Computed values

Within PBEsol, a (11-20)-oriented surface of Ni2PtCo4 (R3m) (thickness t = 5.1 Å) (remark: doubtful: the cell isn't fully relaxed) is found to have a magnetic moment per atom of 1.3 μ_B/atom.

Within SOGGA, CuPt4Ni4 (I4/mmm) is found to have a magnetic moment per atom of 0.4 μ_B/atom.